Calculated properties

- InGaZnO4 (amorphous, low density, 5.24 g/cm³), Zn atom (bonded to 4 O; 3.78 Å from the defect) at an O vacancy holding two H (charge +2; as one H on metal and a hydroxyl; the missing O was bonded to 2 Ga and 2 Zn; nearest metals Ga at 1.8 Å, Ga at 1.9 Å, Zn at 2.6 Å, Zn at 3.4 Å and Zn at 3.6 Å): r2SCAN (remark: not checked against measurements; a learned potential made the glass; includes a lasting rearrangement of the glass; without the cell's charged background, about 0.2 eV higher per unit of positive charge; with the core hole its sign may differ) initial-state Zn 1s binding-energy shift (relative to its element's mean in the defect-free film) -0.22 eV, initial-state Zn 1s binding-energy shift (relative to the same atom without the defect) -0.09 eV
- non-crystalline In-Zn oxide of metal composition In:Zn = 1:3, Zn atom (bonded to 4 O; 3.61 Å from the defect) at an O vacancy holding one H (charge -1; as H on metal; the missing O was bonded to 1 In and 3 Zn; nearest metals Zn at 1.9 Å, Zn at 2.0 Å, Zn at 2.1 Å, In at 2.1 Å and Zn at 3.0 Å): r2SCAN (remark: not checked against measurements; a learned potential made the glass; it may ionize in a larger cell; metals trap two of the electrons, and in HSE06 such forms are almost never as stable as charge +1; without the cell's charged background, about 0.2 eV higher per unit of positive charge; with the core hole its sign may differ) initial-state Zn 1s binding-energy shift (relative to its element's mean in the defect-free film) -0.04 eV, initial-state Zn 1s binding-energy shift (relative to the same atom without the defect) 0.06 eV
- non-crystalline In-Zn oxide of metal composition In:Zn = 1:5, Zn atom (neighbours O at 1.87, 1.94, 1.94 and 2.08 Å; nearest metal Zn at 2.68 Å), undefected host, quenched structure no. 1: r2SCAN (remark: not checked against measurements; a learned potential made the glass) initial-state Zn 1s binding-energy shift (relative to its element's mean in the defect-free film) -0.13 eV
- a-InGaZnO (In:Ga:Zn = 2:1:3), Zn atom (bonded to 4 O; 3.62 Å from the defect) at an O vacancy holding two H (charge 0; as two H on metals; the missing O was bonded to 1 In and 2 Zn; nearest metals Zn at 2.2 Å, In at 2.2 Å, Zn at 2.4 Å, In at 2.9 Å and Zn at 3.2 Å): r2SCAN (remark: not checked against measurements; a learned potential made the glass; with the core hole its sign may differ) initial-state Zn 1s binding-energy shift (relative to its element's mean in the defect-free film) 0.15 eV, initial-state Zn 1s binding-energy shift (relative to the same atom without the defect) 0.09 eV
- non-crystalline In-Zn oxide of metal composition In:Zn = 1:1, Zn atom (bonded to 4 O; to 5 O without the defect; 2.28 Å from the defect) at interstitial H (charge +1; as a hydroxyl; nearest metals Zn at 2.3 Å, Zn at 2.5 Å, In at 2.6 Å, Zn at 2.9 Å and In at 2.9 Å): r2SCAN (remark: not checked against measurements; a learned potential made the glass; without the cell's charged background, about 0.2 eV higher per unit of positive charge; with the core hole its sign may differ) initial-state Zn 1s binding-energy shift (relative to its element's mean in the defect-free film) 0.04 eV, initial-state Zn 1s binding-energy shift (relative to the same atom without the defect) 0.30 eV
- a-InGaZnO (In:Ga:Zn = 4:2:3), Zn atom (bonded to 4 O; 2.97 Å from the defect) at an O vacancy (charge +2; the missing O was bonded to 1 In, 1 Ga and 1 Zn; nearest metals Zn at 2.1 Å, Ga at 2.4 Å, In at 2.5 Å, In at 3.0 Å and Zn at 3.0 Å): r2SCAN (remark: not checked against measurements; a learned potential made the glass; without the cell's charged background, about 0.2 eV higher per unit of positive charge; with the core hole its sign may differ) initial-state Zn 1s binding-energy shift (relative to its element's mean in the defect-free film) 0.32 eV, initial-state Zn 1s binding-energy shift (relative to the same atom without the defect) 0.29 eV
- a-InGaZnO (In:Ga:Zn = 2:1:2), Zn atom (neighbours O at 1.94, 2.06 and 2.12 Å; H at 1.54 Å; nearest metal Zn at 2.95 Å; 1.54 Å from the defect) at interstitial H (charge -1; as H on metal; nearest metals Zn at 1.5 Å, Zn at 1.9 Å, Zn at 2.3 Å, In at 2.7 Å and Zn at 3.3 Å): r2SCAN (remark: not checked against measurements; a learned potential made the glass; usually not the lowest form at this charge; includes a lasting rearrangement of the glass; without the cell's charged background, about 0.2 eV higher per unit of positive charge; with the core hole its sign may differ) initial-state Zn 1s binding-energy shift (relative to its element's mean in the defect-free film) 0.52 eV, initial-state Zn 1s binding-energy shift (relative to the same atom without the defect) 0.01 eV
- amorphous Ga-Zn oxide (Ga:Zn = 1:5), Zn atom (neighbours O at 1.84, 1.90 and 1.92 Å; nearest metal Zn at 2.97 Å), defect-free, quenched sample 2: r2SCAN (remark: not checked against measurements; a learned potential made the glass) initial-state Zn 1s binding-energy shift (relative to its element's mean in the defect-free film) 0.55 eV
- a-InGaZnO (In:Ga:Zn = 1:1:2), Zn atom (bonded to 4 O; 3.99 Å from the defect) at interstitial H (charge -1; as a hydroxyl; nearest metals Zn at 2.6 Å, Zn at 2.6 Å, Ga at 2.6 Å, Ga at 2.6 Å and In at 2.9 Å): r2SCAN (remark: not checked against measurements; a learned potential made the glass; metals trap two of the electrons, and in HSE06 such forms are almost never as stable as charge +1; includes a lasting rearrangement of the glass; without the cell's charged background, about 0.2 eV higher per unit of positive charge; with the core hole its sign may differ) initial-state Zn 1s binding-energy shift (relative to its element's mean in the defect-free film) -0.24 eV, initial-state Zn 1s binding-energy shift (relative to the same atom without the defect) -0.16 eV
- amorphous In-Ga-Zn oxide (In:Ga:Zn = 1:3:6), Zn atom (bonded to 4 O; 2.35 Å from the defect) at interstitial H (charge -1; as a hydroxyl; nearest metals Zn at 2.4 Å, Zn at 2.4 Å, Zn at 2.6 Å, Zn at 2.7 Å and In at 2.7 Å): r2SCAN (remark: not checked against measurements; a learned potential made the glass; it may ionize in a larger cell; metals trap two of the electrons, and in HSE06 such forms are almost never as stable as charge +1; without the cell's charged background, about 0.2 eV higher per unit of positive charge; with the core hole its sign may differ) initial-state Zn 1s binding-energy shift (relative to its element's mean in the defect-free film) -0.34 eV, initial-state Zn 1s binding-energy shift (relative to the same atom without the defect) 0.03 eV
- a-InGaZnO (In:Ga:Zn = 1:1:4), Zn atom (bonded to 5 O; 2.68 Å from the defect) at interstitial H (charge +1; as a hydroxyl; nearest metals Zn at 2.4 Å, Ga at 2.5 Å, Zn at 2.7 Å, Zn at 2.7 Å and Zn at 2.7 Å): r2SCAN (remark: not checked against measurements; a learned potential made the glass; includes a lasting rearrangement of the glass; without the cell's charged background, about 0.2 eV higher per unit of positive charge; with the core hole its sign may differ) initial-state Zn 1s binding-energy shift (relative to its element's mean in the defect-free film) -0.09 eV, initial-state Zn 1s binding-energy shift (relative to the same atom without the defect) 0.09 eV